GGA-PBEsol run on AlV8 in I4/mmm finished: volume per atom = 13 Å3/atom
HSE run on GaB4As4Sb in I-4 finished: volume per atom = 16 Å3/atom
HSE run on MgCd4S3Se2 in Cm finished: volume per atom = 26 Å3/atom
r²SCAN run on Ni6HfSi6 in P6/mmm finished: volume per atom = 12 Å3/atom
PET-OMat-S (machine-learned potential) run on Mo4Ta5 in I4/mmm finished: volume per atom = 17 Å3/atom
PET-OMat-S (machine-learned potential) run on Al2Hg4Cu2Te3Se5 in Pm finished: volume per atom = 28 Å3/atom
r²SCAN run on PbZnCa in P63mc finished: volume per atom = 25 Å3/atom
GGA-PBEsol run on NiNb2As in P21/m finished: volume per atom = 15 Å3/atom